Simulation summary

At the r²SCAN+rVV10 level, cubic GaN (110) covered by tetragonal Sn (100) shows a minimum interfacial distance of 2.25 Å and an interface dipole Δ of -0.33 eV.

At the DFT-r2SCAN level, GaN (0001) contacted by LaIr₂ shows an interface energy E_int of 1.83 J/m^2.

According to r²SCAN+rVV10, the Fe (110)/1L-InSe contact (remark: the sheet didn't stay whole) has a work of adhesion W_adh for rigid separation of 2.060 J/m^2, a monolayer–substrate separation of 2.179 Å, a work function Φ of the contact of 5.085 eV and a ΔE_vac on adding the sheet of -0.222 eV.

According to r²SCAN+rVV10, P4/mcc TaTe4(110) on Ia-3 La2O3(110) (remark: this method failed a lab check: work of separation) has an ideal work of separation of 0.43 J/m^2.

At the DFT-r2SCAN level, amorphous SiO₂/largely crystalline HfO₂ with a mixed oxide layer of 50% Mg and 50% Tm at 3.6×10¹⁴ cations/cm² (remark: a learned potential made the glass; this method failed its lab check) shows a threshold-voltage change (ΔV_TH) of -0.260 V, an added stack thickness Δt of 1.033 Å and an E_form per cation w.r.t. crystalline oxide of 0.221 eV.

According to r²SCAN+rVV10 with HSE06 band edges, a trigonal Ge₂Sb₂Te₅ (0001)/trigonal MgI₂ (0001) junction has a valence band discontinuity ΔE_v (positive if higher in Ge₂Sb₂Te₅) of 2.24 eV and a conduction band discontinuity ΔE_c (positive if higher in Ge₂Sb₂Te₅) of -1.57 eV.

At the r²SCAN+rVV10 level, orthorhombic PbZrO₃ (100) covered by orthorhombic TiGe₂ (111) shows a minimum interfacial distance of 1.83 Å and an interface dipole Δ of 0.40 eV.

At the r²SCAN+rVV10 with HSE06 band edges level, a cubic LiI (111)/orthorhombic Ag₅SbS₄ (110) junction shows a valence band discontinuity ΔE_v (positive if higher in LiI) of -0.79 eV and a conduction band discontinuity ΔE_c (positive if higher in LiI) of 2.69 eV.

According to r²SCAN+rVV10 with HSE06 band edges, hexagonal MoC (112̄0)/orthorhombic BeSiN₂ (010) (remark: this method failed a lab check: a barrier's change between two metals on one substrate) has a Schottky barrier height for electrons of 2.90 eV and a Schottky barrier height for holes of 3.60 eV.

At the HSE06 + spin-orbit coupling level, the junction between In₀.₀₆₂₅Al₀.₅Ga₀.₄₃₇₅N and AlGaN (25% Al) on GaN(0001) (remark: this method failed a lab check: barrier for holes) shows a valence band discontinuity ΔE_v (positive if higher in In₀.₀₆₂₅Al₀.₅Ga₀.₄₃₇₅N) of -0.032 eV.

According to r²SCAN with hybrid band edges, amorphous Sc0.8Si0.2O1.6 on 4H-SiC (remark: a learned potential made the glass; this method failed a lab check: barrier for electrons) has a ΔE_c (Sc₀.₈Si₀.₂O₁.₆ relative to 4H-SiC) of 1.059 eV.

According to r²SCAN+rVV10, Pnnm FeP2(001) on Pbca ZnAs(001) has an ideal work of separation of 1.63 J/m^2, a minimum interfacial distance of 2.29 Å and an interface dipole Δ of 0.40 eV.

According to HSE06 + spin-orbit coupling, the junction between In₀.₁₈₇₅Al₀.₈₁₂₅As₀.₆₂₅Sb₀.₃₇₅ and InGaAs (50% In) on InP(001) has a conduction band discontinuity ΔE_c (positive if higher in In₀.₅Ga₀.₅As) of -0.941 eV, a valence band discontinuity ΔE_v (positive if higher in In₀.₁₈₇₅Al₀.₈₁₂₅As₀.₆₂₅Sb₀.₃₇₅) of 0.007 eV, a calculated bandgap of In₀.₁₈₇₅Al₀.₈₁₂₅As₀.₆₂₅Sb₀.₃₇₅ of 1.586 eV and a calculated bandgap of In₀.₅Ga₀.₅As of 0.652 eV.

According to DFT-r2SCAN, O-terminated diamond (110) contacted by Na has an interface energy E_int of 0.05 J/m^2.

According to r²SCAN+rVV10 with HSE06 band edges, orthorhombic TiSi (110)/tetragonal TeO₂ (100) (remark: this method failed a lab check: a barrier's change between two metals on one substrate) has a Schottky barrier height for electrons of 1.26 eV and a Schottky barrier height for holes of 2.87 eV.

According to a dielectric-dependent hybrid + spin-orbit coupling, Ba0.5Pb0.5Hf0.75Ti0.25O3/LaScO3 on LaScO3(001) (remark: this method failed a lab check: barrier for electrons) has a conduction band discontinuity ΔE_c (positive if higher in LaScO₃) of 1.848 eV.

According to r²SCAN+rVV10 with HSE06 band edges, P-1 Mg2V2O7(001) on Fm-3m MnS(100) has a valence band discontinuity ΔE_v (positive if higher in Mg₂V₂O₇) of -3.25 eV and a conduction band discontinuity ΔE_c (positive if higher in Mg₂V₂O₇) of -1.85 eV.

At the r²SCAN+rVV10 level, a cubic CuBr (100)/cubic ZnS (100) junction, lattice match 2 (remark: not checked against measurements) shows a valence band discontinuity ΔE_v (positive if higher in CuBr) of 1.74 eV and a conduction band discontinuity ΔE_c (positive if higher in CuBr) of -0.10 eV.

According to r²SCAN+rVV10 with HSE06 band edges, a vertical MgPSe₃/InSe heterostructure of monolayers (remark: this method failed a lab check: barrier for holes) has a valence band discontinuity ΔE_v (positive if higher in InSe) of 0.143 eV.

At the r²SCAN+rVV10 level, Rh (111)/thortveitite-structured Y₂Si₂O₇ (111) (remark: this method failed a lab check: a work of adhesion's change between two substrates) shows an ideal work of separation of 1.00 J/m^2, a work of adhesion (limited to the metal's work of cohesion) of 1.00 J/m^2 and a contact angle of 129 °.

At the r²SCAN+rVV10 level, I4/mmm Cs2HgO2(101) on Pnma SnS(100) shows an ideal work of separation of 0.37 J/m^2, a minimum interfacial distance of 2.14 Å and an interface dipole Δ of -2.34 eV.

According to DFT-r2SCAN, crystalline W3Tc on amorphous Al2O3 (remark: a learned potential made the glass) has a work function of the metal surface exposed by separating the interface of 4.847 eV and a work of adhesion W_ad for rigid separation of 2.275 J/m^2.

At the r²SCAN+rVV10 with HSE06 band edges level, cubic Fe₄N (100)/monoclinic Y₂MoO₆ (100) (remark: this method failed a lab check: a barrier's change between two metals on one substrate) shows a Schottky barrier height for electrons of 0.44 eV and a Schottky barrier height for holes of 2.90 eV.

At the r²SCAN+rVV10 with HSE06 band edges level, a cubic ZnTe (110)/rhombohedral CaSnO₃ (011̄2) junction shows a valence band discontinuity ΔE_v (positive if higher in ZnTe) of 2.87 eV and a conduction band discontinuity ΔE_c (positive if higher in ZnTe) of 0.10 eV.